Calculated properties

PBEsol on HSE06 geometries predicts that a Fe-for-Ga substitution neighboring a P-for-N substitution in gallium mononitride (GaN) (defect charge -1, total spin 2, approximate point group Cs) has an integrated spin density summed over all Fe sites of 3.25 electrons, an integrated spin density summed over all Ga sites of 0.17 electrons, an integrated spin density summed over all N sites of 0.48 electrons and an integrated spin density summed over all P sites of 0.10 electrons.

PBEsol on HSE06 geometries predicts that a Fe-for-Ge substitution in argutite (germanium(IV) oxide) (charge +1, spin 3/2, about D2h symmetry) (remark: not a gapped ground state in this method) has an integrated spin density summed over all Fe sites of 2.01 electrons, an integrated spin density summed over all Ge sites of 0.00 electrons and an integrated spin density summed over all O sites of 1.00 electrons.